Calculated properties

monoclinic HfO2 in P21/c, S on O's site next to interstitial O, charge -2, on the O site with 3 Hf at 2.04 to 2.14 Å / r2SCAN meta-GGA / atoms-in-molecules (AIM) charge of one hafnium atom 3.7 Å from the defect's center: 2.62 e / atoms-in-molecules (AIM) charge of one oxygen atom 3.8 Å from the defect's center: -1.35 e / atoms-in-molecules (AIM) charge of one oxygen atom 3.9 Å from the defect's center: -1.28 e / atoms-in-molecules (AIM) charge of one oxygen atom 5.7 Å from the defect's center: -1.35 e